1. amorphous ZrSiO4 network, one H2 molecule, at one cell's lowest site, centred 2.33 Å from the nearest atom of the undisturbed glass, closest contact H to O 2.07 Å: r²SCAN on r²SCAN+rVV10 geometries (remark: not checked against measurements; a learned potential made the glass) ΔE_sol (free gas → dissolved state, negative if exothermic) 0.05 eV
2. an extra Co atom in organosilicate glass (SiCOH) with one methyl group to three Si, charge -1, Fermi level at mid-gap, mean over cells' lowest sites: HSE06 on r²SCAN geometries (remark: not checked against measurements; the glass is a bond-switching model) solution energy relative to an isolated Co atom 1.58 eV
3. copper dialuminide (I4/mcm, no. 140), substitutional Ca on the Al site (Ca_{Al}), rich limits set by the pure elements or spontaneous vacancies, ignoring other compounds: RPBE on r²SCAN geometries (remark: not checked against measurements) heat of solution of bulk calcium at the Cu-rich limit -0.02 eV, heat of solution of bulk calcium at the Al-rich limit 0.21 eV
4. ScAl (Pm-3m), interstitial S, most stable site, S next to 2 Al and 4 Sc, S taken from H2S with release of H2: RPBE on rescaled r²SCAN geometries (remark: not checked against measurements) solution energy without ZPE correction 0.08 eV, energy of dissolution (r2SCAN ZPVE included) 0.02 eV
5. elemental silver (Fm-3m, no. 225), Si substitutional (Si_{Ag}): DFT (r2SCAN) (remark: not checked against measurements) heat of solution of Si from bulk silicon 0.84 eV
6. interstitial Ag in amorphous Al3O3N, charge +2, Fermi level at mid-gap, mean over cells' lowest sites: r²SCAN+rVV10 on r²SCAN geometries (remark: not checked against measurements; a learned potential made the glass; charge or spin leaves the guest in some cells) insertion energy relative to bulk Ag 3.15 eV, solution energy relative to an isolated Ag atom -0.02 eV
7. added cobalt atom in amorphous SiOₓ at x = 1.75, charge +2, Fermi level at mid-gap, mean over cells' lowest sites: PBEsol on r²SCAN geometries (remark: not checked against measurements; the glass is a bond-switching model) insertion energy relative to bulk Co 6.10 eV, solution energy relative to an isolated Co atom 0.28 eV
8. platinum dialuminide (Fm-3m, no. 225), substitutional Zn on the Pt site (Zn_{Pt}): DFT (r2SCAN) (remark: not checked against measurements) solution energy of Zn relative to bulk Zn and bulk Pt 2.59 eV
9. nickel disilicide (Fm-3m, no. 225), substitutional Ca on the Ni site (Ca_{Ni}): PBEsol on r²SCAN geometries (remark: not checked against measurements) solution energy of Ca relative to bulk Ca and bulk Ni 5.42 eV
10. tantalum mononitride (P-62m, no. 189), substitutional Ir on the Ta site (Ir_{Ta}), the lowest of the inequivalent sites: PBEsol on r²SCAN geometries (remark: not checked against measurements; may not be converged with the cell's size) solution energy of Ir relative to bulk Ir and bulk Ta 3.91 eV
11. interstitial Ir in amorphous LaAlO3, charge 0, mean over cells' lowest sites: PBEsol on r²SCAN geometries (remark: not checked against measurements; a learned potential made the glass) insertion energy relative to bulk Ir 3.61 eV, solution energy relative to an isolated Ir atom -4.76 eV
12. ZrN (Fm-3m), Be on Zr's site, rich limits set by the pure elements or spontaneous vacancies, ignoring other compounds: DFT (r2SCAN) (remark: not checked against measurements) heat of solution of bulk beryllium at the Zr-rich limit 2.55 eV, heat of solution of bulk beryllium at the N-rich limit 0.33 eV
13. borosilicate glass with four B to 15 Si (modelled as Si30B8O72), one H2O molecule, at one cell's lowest site, centred 2.14 Å from the nearest atom of the undisturbed glass, closest contact O to B 1.79 Å: r²SCAN+rVV10 (remark: not checked against measurements; the glass is a bond-switching model) ΔE_sol (free gas → dissolved state, negative if exothermic) -0.55 eV, ZPE correction to E_sol 0.12 eV
14. Ni3Si (Pm-3m), Ge on Si's site: PBEsol on r²SCAN geometries (remark: not checked against measurements) solution energy of Ge relative to bulk Ge and bulk Si 0.78 eV
15. Ta2AlC (P63/mmc, no. 194), substitutional Re on the Ta site (Re_{Ta}): PBEsol on r²SCAN geometries (remark: not checked against measurements) solution energy of Re relative to bulk Re and bulk Ta 1.48 eV
16. MoC (P-6m2), Bi on Mo's site: optB86b-vdW on r²SCAN geometries (remark: not checked against measurements) solution energy of Bi relative to bulk Bi and bulk Mo 7.57 eV
17. hafnium (P63/mmc, no. 194), Cl interstitial (Cl_{i}), most stable site, Cl next to 6 Hf, Cl taken from HCl with release of H2: PBEsol on rescaled r²SCAN geometries (remark: not checked against measurements) solution energy without ZPE correction 0.20 eV, energy of dissolution (r2SCAN ZPVE included) 0.22 eV
18. hafnium diboride (P6/mmm, no. 191), substitutional Ca on the Hf site (Ca_{Hf}): optB86b-vdW on r²SCAN geometries (remark: not checked against measurements; may not be converged with the cell's size) solution energy of Ca relative to bulk Ca and bulk Hf 2.29 eV
19. Al3Sc (Pm-3m), Y on Al's site: PBEsol on r²SCAN geometries (remark: not checked against measurements) solution energy of Y relative to bulk Y and bulk Al 1.74 eV
20. Ti3SiC2 (P63/mmc), Sb on Ti's site, the lowest of the inequivalent sites: optB86b-vdW on r²SCAN geometries (remark: not checked against measurements) solution energy of Sb relative to bulk Sb and bulk Ti 5.65 eV
21. an extra La atom in amorphous ZrSiO4, charge +2, Fermi level at mid-gap, mean over cells' lowest sites: DD-PBE0 on r²SCAN geometries (remark: not checked against measurements; a learned potential made the glass; charge or spin leaves the guest in some cells) solution energy relative to an isolated La atom -8.91 eV
22. OsAl (Pm-3m, no. 221), substitutional Sc on the Al site (Sc_{Al}): RPBE on r²SCAN geometries (remark: not checked against measurements) solution energy of Sc relative to bulk Sc and bulk Al 0.22 eV
23. tantalum metal (P42/mnm, no. 136), Ir substitutional (Ir_{Ta}), the lowest of the inequivalent sites: RPBE on r²SCAN geometries (remark: not checked against measurements) heat of solution of Ir from bulk iridium -1.89 eV
24. Pd2Si (P-62m), Re on Si's site, the lowest of the inequivalent sites: PBEsol on r²SCAN geometries (remark: not checked against measurements) solution energy of Re relative to bulk Re and bulk Si 4.71 eV